Computed values

amorphous SiO2 with 4.1 OH per nm², band of the bend of CH bonded to two C and Hf (mixed with the C-C stretch of CH bonded to two C and Hf; the highest in wavenumber of 6 such; 2 modes per cell) at the reacting site after the step O-H* + O-Hf(C5H5)(NMe2)2* → (O)2Hf(C5H5)(NMe2)* + HNMe2 (earlier: HfCp(NMe2)3 binds at O-H and loses NMe2 as HNMe2), 1.5 nm² cell
functional: DFT (PBEsol)
remark: such values missed their lab check in r2SCAN+rVV10; one small patch, and a learned potential made the glass; the product may have lower forms
intensity-weighted mean harmonic frequency: 1427 cm⁻¹

clean (2 × 1) Si(001) surface, band of the umbrella of SiH3 bonded to Sn (one mode per cell) at the reacting site after the step SiH4(g) → SiH3* + H* (at the two atoms of one dimer (bare Si and bare Sn)), 2.4 nm² surface cell
functional: r2SCAN+rVV10
remark: the product may have lower forms
harmonic wavenumber: 835 cm⁻¹
harmonic wavenumber after deuteration (H → D): 618 cm⁻¹